First-principles data

compound  space group  system  functional  remark  result
orthorhombic Pb3ZrTi2O9  Pmm2, orthorhombic  point defect V_Zr  r2SCAN with HSE06 band edges  further charges may be stable  unpaired electrons (charge 0) 2; unpaired electrons (charge -2) 0.00; unpaired electrons (charge -4) 0.00
monoclinic Ge5TeSe4  C2/m, monoclinic  (510) surface plane, top layer Ge5TeSe4, then Ge5TeSe4  r2SCAN  -  calculated gap at face 0.18 eV